Computed values

Calculations on Zr on Ga's site in zinc-blende GaP (F-43m) (charge -1, spin 1, about Td symmetry, nucleus: P with 4 Ga at 2.35 to 2.37 Å, 4.53 Å from the atom with the most spin, mean of 12 alike) with HSE (remark: the isotropic part lacks core polarization) yield a smallest-magnitude principal value of the ³¹P hyperfine tensor of -0.54 MHz, a median-magnitude eigenvalue of A(³¹P) of -1.58 MHz and a largest-magnitude eigenvalue of A(³¹P) of -2.45 MHz.